At the PBE+D3(BJ) level, Ta_{Mo} in NbMoS4 [P-6m2] (1 out of 4) shows a lattice constant a of 3.249 Å, a lattice constant c of 11.92 Å, a mean distance from the doped site to its 6 nearest neighbours of 2.448 Å and a change in volume per atom of 1.358 %. At the DFT (PBE) level, Sb substituting for Cd (site 2 of 2) in CdAlGaS4 [P2] (1 in 4) shows a lattice constant a of 5.816 Å, a lattice constant b of 9.977 Å, a lattice constant c of 5.818 Å, a mean distance from the doped site to its 4 nearest neighbours of 2.715 Å and a change in volume per atom of 3.005 %. At the DFT (PBE) level, As substituting for Sn in SnSi3 [P-4m2] (1 in 8) shows a lattice constant a of 4.028 Å, a lattice constant c of 5.784 Å, a mean distance from the doped site to its 4 nearest neighbours of 2.470 Å and a change in volume per atom of -1.703 %. According to DFT (r2SCAN), Si_{Al} in Sc3AlN4 [R-3m] (1 out of 4) has a lattice constant a of 3.098 Å, a lattice constant c of 30.45 Å, a mean distance from the doped site to its 6 nearest neighbours of 2.037 Å and a change in volume per atom of -1.036 %. According to DFT (r2SCAN), InGa2P3 [P3m1] has a lattice constant a of 3.957 Å and a lattice constant c of 9.731 Å. At the DFT (PBEsol) level, Y_{Hf} in Hf2CSn MAX phase [P63/mmc] (25% Y-doped) shows a lattice constant a of 3.359 Å, a lattice constant c of 14.69 Å, a mean distance from the doped site to its 3 nearest neighbours of 2.429 Å and a change in volume per atom of 5.915 %. According to DFT (r2SCAN), In_{Sn} in Cu3Sn [P63/mmc] (1 out of 6) has a lattice constant a of 5.512 Å, a lattice constant c of 4.262 Å, a mean distance from the doped site to its 12 nearest neighbours of 2.743 Å and a change in volume per atom of -0.128 %. According to DFT (PBE), NaAgTa2S6 [C2/m] has a lattice constant a of 14.56 Å, a lattice constant b of 3.409 Å and a lattice constant c of 7.857 Å.